{"compound": "a-Na2Si2O5", "system": "reaction Si-O + H2O → Si-OH + H-O of one molecule with one Si-O bond, at one 1.56 Å bond picked as typical, with the attacked Si bonded to 4 O, and the leaving O to 1 Si and 3 Na at angles of 112°, 113° and 144° to the bond", "method": "r²SCAN+rVV10", "remark": "barely checked against measurements; a learned potential made the glass; other bonds change too; probably about 0.2 eV too low, to judge by coupled cluster on molecules; the search is unsure in glasses with a metal; the attacked bond doesn't fully break; includes a lasting rearrangement of the glass", "transition-state energy (relative to the free gas and the empty glass) [eV]": 1.01}
{"compound": "SiH2(CH2)(CH3) + H2O abstraction channel of the gas-phase SiH2(CH3)2 + OH reaction", "method": "ωB97M-V//ωB97X-D3(BJ)", "remark": "this method missed its lab check on activation energies", "activation enthalpy at 298 K (from separated reactants, doublet path) [kJ/mol]": 3.5}
{"compound": "elemental silicon (Si)", "system": "C_i–As_Si center, net spin 1 μB at charge 0 and 0 μB at charge -1", "method": "HSE06", "remark": "it has rearranged away from the named sites", "transition level above valence band (0/-1) [eV]": 0.82, "transition level below conduction band (0/-1) [eV]": 0.32}
{"compound": "amorphous indium gallium zinc oxide with an atomic ratio of In:Ga:Zn = 4:2:3", "system": "In atom (bonded to 6 O at 2.08 to 2.24 Å), defect-free, quenched sample 5", "method": "r²SCAN with semicore states", "remark": "such values missed their lab check, which had only other elements; a learned potential made the glass", "quadrupole coupling C_Q of ¹¹⁵In [MHz]": -243}
{"compound": "amorphous Al2O3 with 7.2 OH per nm²", "system": "tricarbonyl(trimethylenemethane)ruthenium adsorbed on a full inhibitor layer of bis(dimethylamino)dimethylsilane (bound by SiMe2(NMe2)2 + H* → SiC4H12N* + C2H7N; 1.8 per nm²), 1.11 nm² cell", "method": "transition-state theory on optB88-vdW//r²SCAN+rVV10", "remark": "not checked against measurements; one patch of a glass that a learned potential made; the slab has a lower form; with estimated vibrations", "log10 of the rate constant of molecular desorption in s⁻¹ (150 °C)": 10.3, "log10 of the rate constant of molecular desorption in s⁻¹ (250 °C)": 11.7, "log10 of the rate constant of molecular desorption in s⁻¹ (350 °C)": 12.6}
{"compound": "scandium trialuminide (Al3Sc)", "space_group": "Pm-3m", "system": "free-standing wire, 1.31 nm across and running along [111],, 56 atoms per repeat, as Al42Sc14", "method": "r2SCAN", "share of the bulk's bonds lost in the ideal cut (bonds of up to 3.47 Å) [%]": 22, "share of undercoordinated atoms in the ideal cut [%]": 66}
{"compound": "reaction in water with H2O2 and Sn(OH)2(CH3)(OSn(OH)2(CH3)) as reactants and Sn(OH)3(CH3) and Sn(OH)2(CH3)(OOH) as products", "system": "undissociated molecules at 1 mol/L in pure water, no explicit solvent", "method": "ωB97M-V/SMD//B3LYP-D4", "remark": "checked against only a few measurements", "Gibbs energy of reaction at 25 °C [kJ/mol]": -0.4, "electronic energy of reaction [kJ/mol]": 26.3}
{"compound": "bixbyite yttrium(III) oxide", "system": "O_i–O_i center, charge 0, atom: Y with 7 O at 2.22 to 2.36 Å, 2.2 Å from the defect", "method": "r²SCAN ΔSCF", "remark": "such values missed their lab check, which had only other elements", "core-level Y 3d binding-energy shift (relative to the same site in the perfect crystal) [eV]": -0.25, "core-level Y 3d binding-energy shift (relative to the mean over Y's sites in the perfect crystal) [eV]": -0.27, "initial-state part of the Y 3d shift (relative to the same site in the perfect crystal) [eV]": -0.25, "final-state (screening) part of the Y 3d shift (relative to the same site in the perfect crystal) [eV]": 0.00}
{"compound": "germanium (Ge)", "space_group": "Fd-3m", "system": "ordered substitutional alloy with Si occupying 1/8 of the Ge sites, neutral Ge7Si cell of symmetry P-43m, in shear on (111) along [11-2], other stresses relaxed", "method": "r2SCAN", "volume change (at 1.4% shear strain) [%]": 0.0, "volume change (at 3.5% shear strain) [%]": 0.0, "volume change (at 7% shear strain) [%]": 0.0, "volume change (at 10.5% shear strain) [%]": -0.1, "volume change (at 14% shear strain) [%]": -0.2, "volume change (at 17.5% shear strain) [%]": -0.4}
{"compound": "zircon-type hafnium orthosilicate", "system": "v_O–v_Hf center, charge -3, spin 1/2, about Cs symmetry, nucleus: Si with 3 O at 1.63 Å, with the most spin", "method": "r²SCAN on HSE06 geometries", "remark": "the isotropic part lacks core polarization", "isotropic ²⁹Si hyperfine coupling a [MHz]": -855, "axial ²⁹Si hyperfine coupling b (A∥ = a + 2b) [MHz]": -52.3}
{"compound": "gaseous Mo(CO)3(NH3)⁻", "system": "anion of: amminetricarbonylmolybdenum", "method": "ωB97M-V//ωB97X-D3(BJ)", "ground-state spin multiplicity": 2}
{"compound": "amorphous Si3N4 with 4.3 NH2 and 4.3 NH per nm²", "system": "reaction N-H* + Ru(EtCp)2 → N-Ru(EtCp)* + EtCpH (Ru(EtCp)2 = bis(ethylcyclopentadienyl)ruthenium) at a full inhibitor layer of benzoic acid (bound by PhCOOH + NH2* → C7H5O2* + NH3; 4.3 per nm²), 1.16 nm² cell", "method": "rev-vdW-DF2//r²SCAN+rVV10", "remark": "not checked against measurements; from a constrained structure, not a true saddle; its edge-sharing tetrahedra may be unusually reactive; one patch of a glass that a learned potential made; the slab has a lower form", "transition-state energy (relative to the separated reactants) [eV]": 9.40, "activation barrier (from the adsorbed state) [eV]": 10.04, "shift of the transition-state energy by the inhibitor (inhibited less uninhibited surface, each at its best site) [eV]": 7.78}